First-principles data

With r2SCAN, we obtain for an additional F atom in a-W36Si14N50 (in one cell, at the highest saddle of the easiest endless path, with nearby atoms Si 1.76, W 2.05, N 2.25 Å away) (remark: a learned potential made the glass) a partial charge on fluorine from Bader analysis of -0.90 e, an approximate partial volume of F of 11.9 Å3 and a max. displacement u_max of the host atoms (reached by W) of 0.74 Å.
Calculations on a pair of substitutional cobalt atoms on the Cu sublattice of Cu [Fm-3m] (108-site cell, d = 4.38 Å (sites 4.37 Å apart), 2 host neighbours in common, FM-aligned moments) with RPBE on rescaled r2SCAN geometries (remark: the same calculation in r2SCAN missed its lab check on indium's pairs in Cu and Ag) yield an E_bind (> 0 attractive, < 0 repulsive) of -0.008 eV.
Calculations on the nearest metal to an H on metal at an O vacancy holding one H (charge +1) in amorphous In-Ga-Zn oxide (In:Ga:Zn = 1:2:1) with r2SCAN ΔSCF (remark: not checked against measurements; a learned potential made the glass; without the cell's charged background, about 0.2 eV higher per unit of positive charge; some sites include a lasting rearrangement of the glass) yield a Ga 2p core-level shift (CLS) averaged over 18 Ga sites and referenced to the mean Ga binding energy in the defect-free film of 0.07 eV, a Ga 2p binding energy minus its mean value in the defect-free film (minimum over 18 Ga sites) of -0.33 eV, a Ga 2p core-level binding energy shift relative to the Ga average in the defect-free film (maximum over 18 sites where the atom is Ga) of 0.38 eV, a Ga 2p core-level shift (CLS) from the mean Ga 2p binding energy of the defect-free film, averaged over the 15 sites with 3 O and 1 H nearest neighbours of 0.08 eV, a Ga 2p core-level shift (CLS) from the mean Ga 2p binding energy of the defect-free film, averaged over the 3 sites with 4 O and 1 H nearest neighbours of 0.01 eV and a Zn 2p core-level shift (CLS) averaged over 4 Zn sites and referenced to the mean Zn binding energy in the defect-free film of 0.18 eV.
With r2SCAN+rVV10, we obtain for adsorbed Si2Cl6 on a hydroxylated monoclinic HfO2(-111) slab with 2.3 terminal OH, 2.3 bridging OH and 2.3 H2O per square nanometre (molecular adsorption, coverage 0.76 nm⁻²) (remark: not checked against measurements; at best metastable, as a reacted form is lower in r2SCAN+rVV10; a bond of the surface opens) an adsorption energy, negative when adsorption is favourable of -1.77 eV.
With r2SCAN+rVV10//rev-vdW-DF2, we obtain for NO adsorbed on Si-terminated HfSi(210) (axes b < c < a) (remark: the same calculation in rev-vdW-DF2 missed its lab check on binding energies) a ΔG_ads (harmonic approximation, 200 °C, 10 Pa) of -2.12 eV, a ΔG_ads (harmonic approximation, 300 °C, 10 Pa) of -1.85 eV and a ΔG_ads (harmonic approximation, 400 °C, 10 Pa) of -1.60 eV.
Calculations on Mg replacing Al adjacent to Hf replacing Al (Mg_Al–Hf_Al) in θ-Al2O3 [C2/m] (charge -1, spin 1/2, on the Al site with 6 O at a mean 1.93 Å and the Al site with 6 O at a mean 1.93 Å, about C1 symmetry, nucleus: Al with 6 O at 1.82 to 1.94 Å, 3.04 Å from the atom with the most spin) with HSE06 yield an integrated spin magnetization in the atom's Voronoi volume of 0.011 electrons, a s contribution to the site's PAW-sphere spin magnetisation of 0.007 electrons, a PAW-sphere p spin population of the atom of 0.003 electrons and a N_d↑ − N_d↓ in the atom's PAW sphere of 0.002 electrons.
Calculations on Bi replacing Y (Bi_Y) in bixbyite Y2O3 (lowest formation energy configuration for each q) with DD-r2SCAN (remark: not checked against measurements) yield a lowest eigenvalue of the elastic dipole tensor in charge state -2, with the Fermi level at the VBM (positive for lattice expansion) of 14.2 eV, an intermediate principal value of the force dipole tensor (elastic dipole, positive for dilation of the crystal) in the -2 charge state, E_F at the valence band top of 16.2 eV and a most positive principal value of the elastic dipole tensor for charge state -2, Fermi level pinned at the VBM (positive for an expansive defect) of 17.5 eV.
Calculations on a single Co adatom on the Al(110) surface with r2SCAN+rVV10 (remark: this method missed its lab check on barriers; the adatom is metastable, as it's lower once it enters or rearranges the surface) yield an adatom migration barrier for hopping in the most favorable direction of 0.708 eV, a hopping barrier in the direction with the second-lowest diffusion barrier of 1.735 eV and an E_a (exchange mechanism, adatom with surface atom) of 0.471 eV.
Calculations on the dissociation of adsorbed TaI5 into adsorbed TaI4 and I on the Cl-covered, Si-terminated TaSi2(10-12) surface (7.9 Cl nm⁻²) (1.53 nm² surface supercell) with harmonic transition-state theory on optB88-vdW//rev-vdW-DF2 (remark: the same calculation in rev-vdW-DF2 missed its lab check on clean surfaces' barriers; the surface itself rearranges; the layer rearranges into a lower form than its reference; an adsorbed state may be short-lived; counts from the reactant's rearranged layer; the top may be too high, as its layer is in a higher form than the reactant's; may include a further rebuilding of the surface; only an estimate, as no saddle converged; may be too fast, as any rise to the separated fragments isn't counted) yield a base-10 logarithm of the forward reaction rate constant in s⁻¹ at 200 °C of 3.7, a base-10 logarithm of the forward reaction rate constant in s⁻¹ at 300 °C of 5.2 and a base-10 logarithm of the forward reaction rate constant in s⁻¹ at 400 °C of 6.3.
With r2SCAN+rVV10 on r2SCAN geometries, we obtain for decohesion between adjacent (100) planes in Al3Zr [I4/mmm] (D0_23, cut across a 2.00 Å interplanar spacing, both faces terminated by Zr and Al together) (remark: not checked against measurements) a relaxed cleavage energy (sum over both faces, 1×1 cell) of 3.90 J m⁻², a sum of the unrelaxed surface energies of the two cleavage faces (γ_1 + γ_2) of 3.97 J m⁻² and a rigid-block cohesive strength estimated at the separation of maximum traction in r2SCAN of 26.3 GPa.
Calculations on a neutral Al atom on In's site in bare InSb(110) surface (surface cell area 1.80 nm²) with r2SCAN+rVV10 (remark: this method missed its lab check) yield a total-energy difference E_surface layer − E_6th layer of 0.25 eV, a segregation energy from the sixth atomic layer to the second atomic layer, negative if favourable of 0.00 eV, a segregation energy from the sixth atomic layer to the third atomic layer, negative if favourable of -0.01 eV and an E_seg(6→4), negative = favourable of 0.00 eV.
With r2SCAN+rVV10, we obtain for the band of the Si-O stretch of OH bonded to Si (one mode per cell) at the reacting site after the step O-H* + GaMe3 → O-GaMe2* + CH4 on α-cristobalite SiO2(101) slab bearing 4.9 single silanols (≡Si-OH) per square nanometer of surface (1.6 nm² supercell) (remark: not checked against measurements; the product may have lower forms) a surface-normal component of the infrared intensity per cell of 74 km/mol.
Calculations on a surface Ir atom (bonded to 9 Ir, and to O of the adsorbate; 1.2 Å below the adsorbate-free surface's top heavy atom) beside intact adsorbed MoOCl4 on Ir(111), with a quarter layer of O in fcc hollows (2×2) (coverage 0.98 per nm²) with r2SCAN ΔSCF on r2SCAN+rVV10 geometries (remark: its lab check passed, but had no case like this; at best metastable, as a reacted form is lower) yield an Ir 4f7/2 binding energy (referenced to the Fermi level, calibrated to one measured line) of 60.45 eV, an Ir 4f7/2 BE shift from the substrate signal of -0.36 eV, an initial-state Ir 4f7/2 chemical shift referenced to the substrate signal of -0.37 eV and a final-state (screening) contribution to the Ir 4f7/2 binding energy shift from the substrate line of 0.01 eV.
Calculations on an additional B atom in a-Ta4N5 (mean of per-cell values, not corrected for tunneling) with r2SCAN + harmonic transition-state theory (remark: not checked against measurements; a most stable site has a host atom moved to another place, and a lower one may have been missed; the chain of hops may not join up in DFT; for H in metallic glasses such barriers are mostly above the measured ones; a learned potential made the glass; may be off by several orders of magnitude) yield a log10 diff. coeff. (m²/s) at 25 °C of -57.3, a log10 diff. coeff. (m²/s) at 100 °C of -47.1 and a log10 diff. coeff. (m²/s) at 400 °C of -29.0.
With r2SCAN+rVV10, we obtain for a ferroelectric Pca2_1 Hf0.5Zr0.5O2(001) film sandwiched between Mo(110) electrodes under short-circuit conditions (8-cation-layer film, cation-ordered, strained bcc Mo electrodes matching the film, abrupt single domain, cubic fluorite taken as zero polarization, Al in place of Mo in the top electrode's first plane, the top interface at the head of P) (remark: the same calculation in HSE06 missed its lab check) an n-type SBH (polarization away from the interface) of 1.44 eV, an n-type SBH (polarization into the interface) of 0.52 eV, a hole barrier height for polarization directed away from the interface of 3.14 eV and a depth of the valence-band maximum below the electrode Fermi level (P toward the interface) of 4.06 eV.
Calculations on the antipolar Pbca phase of HfO2 with Mg substituted on 6.25% of the cation sites and 3.12% of the O sites vacant for charge compensation (epitaxially strained to the (111) plane of the polar phase at -2% biaxial strain, in its own lowest-energy orientation, single Hf30Mg2O62 SQS) with HSE06 on r2SCAN+rVV10 geometries (remark: not checked against measurements) yield an energy referenced to the polar Pca21 film of -21.4 meV per formula unit.
Calculations on the reaction AlH(CH3)2* → AlH(CH3)* + CH3* on Al-terminated γ-TiAl(110) precovered with 4.4 N(CH3)2 per nm² (1.37 nm² surface supercell) with harmonic transition-state theory on rev-vdW-DF2 (remark: this method missed its lab check on clean surfaces' barriers; the layer rearranges into a higher form than its reference, and a lower one may exist; only an estimate, as no saddle converged; further bonds break past the saddle) yield a log10 of the reverse reaction rate per site in s⁻¹ at unit coverages and 300 °C of -0.1 and a log10 of the reactive sticking coefficient at 300 °C, neglecting site blocking by the layer of -5.1.
Calculations on the etch step (*Si)(*SiF)SiF2 + HCl(g) → (*Si)SiClF2 + *SiHF (HCl breaking the Si-Si chain bond; once the site has reacted with 1 F2) on fluorine-terminated silicon (110) with one Si-F bond per top-layer atom (1.25 nm² supercell) with HSE06-D3(BJ)//r2SCAN+rVV10 (remark: r2SCAN+rVV10 missed its lab check on barriers) yield an activation energy from the adsorbed state of 1.75 eV, a relative TS energy (separated reactants = 0) of 1.53 eV, a reverse barrier height of 1.87 eV and an overall E_a (max. rise from any state to a later state) of 1.75 eV.
With r2SCAN on HSE06 geometries, we obtain for Ag replacing Si (Ag_Si) in 3C-SiC (3C polytype, charge -2, spin 1/2, about C3v symmetry, nucleus: C with 4 Si at 1.87 to 1.90 Å, 6.4 Å from the atom with the most spin, mean of 3 alike) (remark: in a test radical the isotropic part was over 25% off the all-electron value) a ¹³C isotropic hyperfine parameter a_iso of 10.3 MHz and a ¹³C anisotropic hyperfine parameter b (A∥ = a + 2b) of 1.45 MHz.
With transition-state theory with Eckart tunneling on r2SCAN-D4//ωB97X-D3(BJ), we obtain for ZrF3I + HI → ZrF2I2 + HF (gas-phase protonolysis) (remark: the same calculation in ωB97M-V missed its lab check on rates) a log₁₀[k_∞(100 °C)/(cm³ molec⁻¹ s⁻¹)] of -16.8, a log₁₀[k_∞(200 °C)/(cm³ molec⁻¹ s⁻¹)] of -16.0, a log₁₀[k_∞(300 °C)/(cm³ molec⁻¹ s⁻¹)] of -15.5 and a log₁₀[k_∞(400 °C)/(cm³ molec⁻¹ s⁻¹)] of -15.1.
Calculations on Mo replacing In adjacent to Al replacing In (Mo_In–Al_In) in bixbyite In2O3 [Ia-3] (charge +3, on the In site with 6 O at 2.18 Å and the In site with 6 O at 2.13 to 2.23 Å, atom: O with 1 Mo at 1.82 Å and 2 In at 2.36 to 2.39 Å, 1.8 Å from the defect) with r2SCAN ΔSCF (remark: such values missed their lab check) yield a ΔBE(O 1s) vs. defect-free bulk of 1.82 eV, an initial-state O 1s binding-energy shift with respect to the pristine crystal of 2.17 eV and a ΔE_B(O 1s) due to final-state effects (vs. the pristine host) of -0.35 eV.
With r2SCAN, we obtain for (10-10) cleavage with C replacing Al atoms at the fracture plane in AlN [P6_3mc] (WZ phase, C coverage of the plane 1.62 nm⁻² = 1 per 4 primitive surface cells, cell charge q = 0, interlayer distance at the cut 1.79 Å, both surfaces Al–N terminated) (remark: not checked against measurements) a change in rigid work of separation per C atom relative to the pure crystal of -1.58 eV, an ideal cleavage strength (rigid separation) of 46.4 GPa and a relative change in maximum cleavage stress compared with the pristine crystal of 4.3 %.
Calculations on an O atom (bonded to 3 Ga at 1.89 to 1.93 Å; 2.5 Å from the defect's centre; 6.1 Å into the β-Ga2O3 from the other interface) at an O vacancy (charge +2; 6.0 Å into the β-Ga2O3 from the interface) in a stack of a-Al2O3/β-Ga2O3(-201) with PBEsol ΔSCF on HSE06 geometries (remark: atoms' shifts narrowly missed their lab check; one small model of the interface; the glass has partly ordered) yield a core-level O 1s binding-energy shift relative to the mean line inside the β-Ga2O3 without the defect of 0.77 eV, an initial-state part of the O 1s shift (relative to the mean line inside the β-Ga2O3 without the defect) of 0.73 eV and a final-state (screening) part of the O 1s shift (relative to the mean line inside the β-Ga2O3 without the defect) of 0.04 eV.
Calculations on In-doped wurtzite Zn0.67Mg0.33O with In on 12.5% of cation sites and charge-compensating vacancies on 6.25% of cation sites (zero pressure, one Zn23Mg16In6O48 SQS) with r2SCAN+rVV10 yield an average effective coordination number of Zn of 4.0, a mean bond length around Zn of 1.971 Å, an average effective coordination number of Mg of 4.1, a mean bond length around Mg of 1.985 Å, an average effective coordination number of In of 4.2 and a mean bond length around In of 2.082 Å.